Computed values

bare copper (111) substrate, band of the umbrella of CH3 bonded to C (one mode per cell) at the reacting site after the step EtSH → SEt* + H* (EtSH dissociates at a bond to H), 0.9 nm² surface cell by rev-vdW-DF2 (remark: not checked against measurements; the product may have lower forms) → out-of-plane IR intensity per cell 0.0 km/mol
α-SiO2 (cristobalite) (101) functionalized with 4.9 NH2 groups per nm², etch step (*O)3SiF + HF(g) → (*O)2SiF2 + *OH (HF breaking the Si-O back bond), cell area 1.63 nm² by rev-vdW-DF2//r2SCAN+rVV10 (remark: not checked against measurements; the surface is metastable, as it has a lower form) → adsorption energy ΔE_ads of the unreacted species (more negative = more strongly bound) -0.64 eV, ΔE_rxn from isolated reactants to product 0.17 eV, energy of reaction from isolated reactants to product at the most favorable site sampled -0.42 eV
amorphous SiC:H with a hydrogen content of 42 at.% (simulation cell Si40C44H60), reaction Si-CH3 + HBr → Si-Br + CH4 of one molecule with one Si-CH3 bond, attack at Si in 4-fold C coordination, breaking a typical 1.86 Å bond to C, which has 3 H and 1 Si nearest neighbors and bond angles of 107°, 113° and 114° with that bond by PBE0-D3(BJ) on r2SCAN+rVV10 geometries (remark: barely checked against measurements; the glass is a bond-switching model; probably about 0.2 eV too low, to judge by coupled cluster on molecules; the highest of 2 saddles) → energy of the activated complex relative to the free gas and the bare glass 1.66 eV, activation energy Ea from the lowest-energy pre-reaction state at the bond 1.70 eV
zinc-blende gallium(III) arsenide, rhodium dopant on a gallium site, total magnetization (μB): 2 for q = 0, 3 for q = -1 by DD-r2SCAN (remark: the spin is unsure) → total mass-weighted distortion ΔQ (0/-1) 2.27 amu^½ Å, maximum displacement of any atom between the q = 0 and q = -1 geometries 0.09 Å
tetragonal (P42/nmc) Hf0.75Zr0.25O2 with Sc on 12.5% of the cation sites and compensating vacancies on 3.12% of the O sites, stress-free, one quasi-random Hf21Zr7Sc4O62 cell by r2SCAN+rVV10 → average Born effective charge of Sc 3.92 e, average Born effective charge of Hf 5.24 e, average Born effective charge of Zr 5.37 e, average Born effective charge of O -2.64 e
clean m-HfO2(001), surface Hf atom (bonded to 5 O, and to F of the adsorbate; 0.9 Å below the adsorbate-free surface's top heavy atom) beside intact adsorbed CHF3, areal coverage of 0.95 per square nanometer by r2SCAN ΔSCF on r2SCAN+rVV10 geometries (remark: its lab check passed, but had no case like this; the surface is metastable, as it has a lower form; a bond of the surface opens; less sure for a transition metal in a compound) → EB(Hf 4f7/2) − EB(substrate Hf 4f7/2) -0.10 eV, Hf 4f7/2 XPS shift due to initial-state effects, measured from the substrate's own peak -0.30 eV, core-hole screening contribution to the Hf 4f7/2 BE shift relative to the substrate signal 0.20 eV
wurtzite gallium(III) nitride (space group P63mc), scandium dopant on a gallium site neighboring a calcium dopant on a gallium site, charge 0, spin 1/2, about C1 symmetry, nucleus: Ga with 4 N at 1.92 to 1.96 Å, 1.96 Å from the atom with the most spin, the higher in isotropic coupling's size of 2 such by PBEsol on HSE06 geometries → ⁶⁹Ga nuclear quadrupole coupling eQV_zz/h 14.1 MHz, atomic spin population (Voronoi partitioning) -0.002 electrons
amorphous In-Ga-Zn oxide (In:Ga:Zn = 3:2:1), O atom (bonded to 1 Ga and 3 Zn; 3.34 Å from the defect) at an O vacancy (charge +2; the missing O was bonded to 1 In and 2 Ga; nearest metals Ga at 1.7 Å, In at 2.3 Å, Ga at 2.9 Å, Ga at 3.0 Å and In at 3.5 Å) by HSE06 on r2SCAN geometries (remark: such values missed their lab check; a learned potential made the glass) → ¹⁷O C_Q 3.87 MHz
c-elemental silicon, substitutional indium atom neighboring a substitutional carbon atom, charge 0, spin 1/2, about Cs symmetry, nucleus: Si with 4 Si at 2.34 to 2.36 Å, 3.77 Å from the atom with the most spin, mean of 2 alike by HSE06 (remark: the cell is far too small for this state) → atomic spin population (Voronoi partitioning) 0.015 electrons, PAW-sphere p spin population of the atom 0.007 electrons, d contribution to the site's PAW-sphere spin magnetisation 0.001 electrons
unpassivated, adsorbate-free Ge(001) surface, 2×1, reaction GeH3SiH3(g) → GeH2SiH3* + H* (dissociative adsorption) at the two atoms of one dimer (bare Ge and bare Ge), 2.56 nm² supercell by r2SCAN+rVV10 → length of the newly formed Ge-Ge bond in the product 2.42 Å, H-Ge bond length of the newly formed bond in the product 1.54 Å
rutile (titania), cobalt dopant on a titanium site, charge +1, spin 1, about C1 symmetry, nucleus: Ti with 6 O at 1.82 to 2.17 Å, 2.17 Å from the atom with the most spin by PBEsol on HSE06 geometries (remark: not checked against measurements; this charge is never the stable one; the sign means little, as η is near 1) → quadrupole coupling constant eQV_zz/h for titanium-47 23.6 MHz
reaction ScCp2Cl* → ScCpCl* + (Cp)* on Sc/Si-terminated ScSi(010) (axes c < a < b) by harmonic transition-state theory on rev-vdW-DF2 (remark: this method missed its lab check on barriers; DFT didn't follow the whole path) → log₁₀ of the forward rate constant kf (s⁻¹) at 200 °C 9.8, log₁₀ of the forward rate constant kf (s⁻¹) at 300 °C 10.4, log₁₀ of the forward rate constant kf (s⁻¹) at 400 °C 10.9, log10 of the reverse rate constant in s⁻¹ at 300 °C, per site at unit coverages 9.4, log10 of the reaction probability per gas-surface collision at 300 °C 0.0